Computed values

formula & symmetry & functional & remark & calculated electronic band gap [eV] \\
\hline
orthorhombic MnZr$_{5}$ & Cmmm & r²SCAN & - & 0.0 \\
triclinic C$_{13}$H$_{16}$ClN$_{3}$O$_{2}$S & P-1 & HSE & - & 4.2 \\
trigonal CDyF$_{2}$Ho & P3m1 & HSE & 4f levels left out & 1.9 \\
monoclinic As$_{6}$FeNi & C2/m & HSE & - & 0.0 \\